Simulation summary

gas-phase dissociative electron attachment e⁻ + ZnH(hmds) → Zn(hmds)⁻ + H, hmds: bis(trimethylsilyl)amido by ωB97M-V//ωB97X-D3(BJ) (remark: not checked against measurements) → thermochemical threshold at 0 K 1.72 eV
asymmetric 52.2° grain boundary (3 -4 0)/(2 -11 10) (Σ75) in fcc Ag by r2SCAN meta-GGA (remark: not checked against measurements; a lower structure may exist; sensitive to the k-points; may depend on the cell's size) → grain boundary energy (γgb) 0.54 J/m2
sellaite (MgF2), Zr incorporated on the Mg sublattice (ZrMg) by r²SCAN with HSE06 band edges → max. stable charge state q 2 e, lowest stable charge state q 0.00 e
gas-phase dissociation SiH2(PMe3) → SiH(PMe3) + H by ωB97M-V//ωB97X-D3(BJ) (remark: not checked against measurements) → bond dissociation energy at 0 K 3.28 eV
H-containing amorphous SiBCN (8 at.% H, simulated as Si28B24N54C8H10), reaction Si-C + H2 → Si-H + H-C of one molecule with one Si-C bond, attack on Si bonded to 3 N and 1 C, cleaving one typical 1.9 Å bond to C that carries 2 B and 2 Si, at 99°, 107° and 119° to that bond by PBE0-D3(BJ) on r²SCAN+rVV10 geometries (remark: not checked against measurements; the glass is a bond-switching model; this glass's gap and easiest reactions may be those of defects) → energy of the pre-reaction complex relative to the gas-phase molecule and the bare glass -0.21 eV
Ti_Co defect 0.9 Å beneath the Co/Si-terminated (100) surface of CoSi by RPBE on rescaled rev-vdW-DF2 geometries (remark: the same calculation in rev-vdW-DF2 missed its lab check on pure metals; the clean slab may be magnetic) → Ti-for-Co substitutional energy E_subst (reference states: pure solid Ti, pure ferromagnetic solid Co) 0.13 eV
hydroxylated anatase TiO2(001), with 4.7 terminal OH per nm², surface Ti atom (bonded to 4 O, and to S of the adsorbate; 1.5 Å below the adsorbate-free surface's top heavy atom) beside the adsorbed product of the step OH* + EtSH → SEt* + H2O, coverage 0.78 per nm² by r²SCAN on r²SCAN+rVV10 geometries (remark: the real surface's full reconstruction is left out; the product may have lower forms) → ground-state Bader charge of Ti 2.17 e, Bader charge on core-ionised Ti, counting the hole's positive charge 1.93 e
tetragonal (P42/nmc) Hf0.5Zr0.5O2 with Ti on 9.38% of the cation sites, stress-free, one quasi-random Zr15Hf14Ti3O64 cell by r²SCAN+rVV10 (remark: not checked against measurements) → shortest edge length of the pseudo-cubic unit cell 5.043 Å, pseudocubic lattice parameter bpc, with apc ≤ bpc ≤ cpc 5.065 Å, longest pseudocubic axis 5.219 Å
decomposition of surface-bound CHC to surface-bound C2 and hydrogen adatom on Ir(111) by RPBE//rev-vdW-DF2 (remark: not checked against measurements) → ΔrE for separately adsorbed species 0.76 eV
non-crystalline In-Zn oxide of metal composition In:Zn = 5:1, Zn atom (neighbours O at 1.95, 1.98, 2.06 and 2.17 Å; nearest metal Zn at 2.72 Å; 2.54 Å from the defect) at an O vacancy (charge +2; the missing O was bonded to 3 In and 1 Zn; nearest metals Zn at 2.5 Å, In at 2.6 Å, In at 2.7 Å, In at 2.7 Å and In at 3.0 Å) by HSE06 on r²SCAN geometries (remark: such values missed their lab check; a learned potential made the glass) → zinc-67 quadrupolar coupling C_Q 35.0 MHz, electric field gradient asymmetry parameter 0.83
a free-standing (-111) film of 2 cation layers cut from monoclinic (P21/c) Hf0.5Zr0.5O2, Hf and Zr in alternate planes, in-plane lattice relaxed, with areas as cut, bare by HSE06 on r²SCAN+rVV10 geometries (remark: not checked against measurements; the k-mesh can miss a band edge) → electron affinity (EA) from the bulk conduction band minimum, higher-vacuum-level face 2.59 eV, bulk-referenced electron affinity (lower-vacuum-level side) 2.45 eV
HfBr4 on Mo(110) precovered with 0.5 ML O in threefold hollow sites, (2×1) cell, molecular adsorption, coverage 0.89 nm⁻² by r²SCAN+rVV10 (remark: partly dissociated, with a bond stretched by over 18%) → net atoms-in-molecules (Bader) charge on the adsorbate 0.12 e, adsorption-induced work function change 0.09 eV
OH-terminated α-cristobalite SiO2(101) bearing 4.9 single Si–OH groups per square nanometer, C atom (in C8H21HfO4; bonded to 2 H, O and C; C-O 1.45 Å, C-C 1.51 Å) of reacted Hf(OEt)4 (turned into C8H21HfO4 (with H from the slab, on O)), adsorption density 0.61 nm⁻² by r²SCAN ΔSCF on r²SCAN+rVV10 geometries (remark: not checked against measurements; other products may be lower) → core-level C 1s binding-energy shift (relative to C bonded to 2 H, O and C in gaseous Hf(OEt)4) 0.21 eV, initial-state part of the C 1s shift (relative to C bonded to 2 H, O and C in gaseous Hf(OEt)4) 0.76 eV, final-state (screening) part of the C 1s shift (relative to C bonded to 2 H, O and C in gaseous Hf(OEt)4) -0.55 eV
the gas-phase dissociative electron attachment e⁻ + SiF2(OEt) → SiF2 + OEt⁻ by PBE0-D3(BJ)//ωB97X-D3(BJ) (remark: not checked against measurements) → thermochemical threshold at 0 K 1.36 eV
aqueous conversion of [Zn(C3H6NO2)(H2O)4]⁺ (octahedral, singlet, ligand bound by 1 amine N and 1 carboxyl O) to [Zn(C3H6NO2)(H2O)3]⁺ (trigonal bipyramidal, singlet, ligand bound by 1 amine N and 1 carboxyl O), balanced by liquid water; ligand, in any protonation state: L-alaninate by r²SCAN-D4/SMD//B3LYP-D4 with no outer waters (remark: not checked against measurements) → ΔG⦵ at 25 °C 7.5 kJ/mol
chain-C6 adsorbed on Al-terminated γ-TiAl(110), chain-C6: a chain of bare carbon atoms by r²SCAN+rVV10//rev-vdW-DF2 (remark: the same calculation in rev-vdW-DF2 missed its lab check; the slab's lower magnetic state isn't used) → ΔEf [CH4(g)/H2(g) reference] 8.92 eV
gas-phase Ir(CH2CHCH2)(CO)3 + BH3 ligand-exchange product complex before dissociation into IrH(CO)3 and BH2CH2CHCH2, multiplicity = 1 by PW6B95-D3(BJ)//ωB97X-D3(BJ) (remark: not checked against measurements) → H − H(separated reactants) at 298 K -89.8 kJ/mol
Si2N2O (space group Cmc21), complex of Al incorporated on the Si sublattice and an O vacancy defect (AlSi–VO), charge 0, spin 1/2, about C1 symmetry, nucleus: Si with 3 N at 1.71 Å, with the most spin by DD-PBE0 on HSE06 geometries (remark: this charge is never the stable one) → spin-up minus spin-down electron count in the atom's Voronoi cell 0.451 electrons
ZrO2 (space group P42/nmc), interstitial Mo by r2SCAN meta-GGA (remark: the spin is unsure; a lower state may be missing) → number of unpaired electrons in the +6 charge state 0.0, number of unpaired electrons in the +5 charge state 1, number of unpaired electrons in the +3 charge state 1, number of unpaired electrons in the +2 charge state 0.0
aqueous conversion of [Zn(C3H2O4)(OH)(H2O)3]⁻ (distorted trigonal bipyramidal, singlet, ligand bound by 1 carboxyl O) to [Zn(C3H2O4)(OH)(H2O)2]⁻ (tetrahedral, singlet, ligand bound by 1 carboxyl O), balanced by liquid water; ligand, in any protonation state: malonate by LC-ωPBE-D3(BJ)/SMD//B3LYP-D4 with no outer waters (remark: not checked against measurements) → ΔG⦵ at 25 °C -13.5 kJ/mol
amorphous In-Ga-Zn-O (In:Ga:Zn = 1:2:1), Ga atom (neighbours O at 1.82, 1.85 and 1.86 Å; H at 1.65 Å; nearest metal Ga at 2.98 Å; 1.65 Å from the defect) at an O vacancy holding one H (charge +1; as H on metal; the missing O was bonded to 1 In and 2 Ga; nearest metals Ga at 1.8 Å, In at 1.9 Å, Ga at 2.2 Å, Ga at 3.6 Å and Ga at 3.7 Å) by r²SCAN ΔSCF (remark: not checked against measurements; a learned potential made the glass; includes a lasting rearrangement of the glass; without the cell's charged background, about 0.2 eV higher per unit of positive charge) → Ga 2p binding energy relative to the average for gallium in the defect-free film -0.01 eV
diamond cubic Si, substitutional Ni atom (NiSi) by DD-RSH-CAM (remark: this method missed its lab check on levels) → free-to-bound emission linewidth at room temperature (electron capture in charge state 0) 0.22 eV
Sc(Hf) substitutional point defect at the 180° domain wall with (100) wall plane in FE orthorhombic Pca2_1 HfO2, with the tetragonal pattern reversed and the polar layers in register, charge -1, defect at (0, 0, 0) of the non-polar parent's cell, one defect per 51 Å² of wall, wall moving with oxygen crossing the cation plane by HSE06 on r²SCAN+rVV10 geometries (remark: not checked against measurements; uncorrected for its images' field, which can attract the wall) → domain-wall step barrier through the defect, easier direction 0.056 eV, ΔE‡ of the domain-wall step through the defect, harder direction 0.226 eV, overall DW propagation barrier across the defect site (easier direction) 0.217 eV, ΔE_barrier for the DW to pass the defect, overall, harder direction 0.226 eV
amorphous In-Ga-Zn-O (In:Ga:Zn = 4:1:1), O atom (bonded to 3 In at 2.04 to 2.10 Å), non-defective cell, melt-quench realization 3 by LAK on r²SCAN geometries (remark: such values missed their lab check; a learned potential made the glass) → ¹⁷O C_Q 4.45 MHz